compound	functional	energy relative to the starting structure [eV]
Si: silicon with 4 Si added, in charge state +2, structure 4d1df1	r2SCAN	-0.65